{"compound": "neutral Cr atom interacting with a neutral Kr atom in vacuum", "system": "head-on impact, CM-frame energies, lowest electronic state obtained", "method": "scalar-relativistic r2SCAN", "remark": "not checked against measurements", "apsis of the collision at 1 eV [Å]": 2.257, "apsis of the collision at 3 eV [Å]": 1.967, "apsis of the collision at 10 eV [Å]": 1.643, "apsis of the collision at 30 eV [Å]": 1.350, "apsis of the collision at 100 eV [Å]": 1.051, "apsis of the collision at 300 eV [Å]": 0.806}